RuCu3Al8 (space group Pm-3m), Si substituting for Al (SiAl), 1 in 32 | r²SCAN+rVV10 | substitution energy 0.12 eV
D88 V5Si3, Sb substituting for Si (Sb_Si), 1 in 12 | r²SCAN+rVV10 (remark: doubtful) | substitution energy 1.91 eV
Zn7S4Se3 (space group Cm), Al substituting for Zn (site 4 of 7), 1 in 14 | LDA (remark: doubtful: it includes the strain energy of another functional's geometry) | substitution energy 1.06 eV
akimotoite (MgSiO3), Ga substituting for Si (GaSi), 1 in 8 | PET-OMat-S (machine-learned potential) | substitution energy 3.77 eV